According to r2SCAN+rVV10, the reaction O-H* + InMe2(dmp) → O-InMe(dmp)* + CH4 (first ligand exchange; dmp = 3-dimethylaminopropyl) on hydroxylated α-Al2O3(0001) with 15.3 bridging OH per nm² (in-plane supercell area of 1.37 nm²) has a post-reaction bond distance R(In-O) of the newly formed bond of 2.29 angstrom.
At the r2SCAN+rVV10 level, the reaction OH* + H2O2 → OOH* + H2O (surface group's replacement) on OH-covered bixbyite In2O3(111), bridging OH site density 3.4 per nm² (A = 1.78 nm² per surface cell) shows an In-O internuclear distance across the new bond in the optimized product structure of 2.40 angstrom.